Simulation summary

1. cubic scandium oxide, substitutional fluorine impurity at the oxygen site: HSE06 closest fluorine–scandium distance, charge state +1 2.18 Å, Δr(F) from the lattice site, q = +1 0.06 Å, closest fluorine–scandium distance, charge state 0 2.19 Å, Δr(F) from the lattice site, q = 0 0.06 Å, closest fluorine–scandium distance, charge state -1 2.10 Å, Δr(F) from the lattice site, q = -1 0.27 Å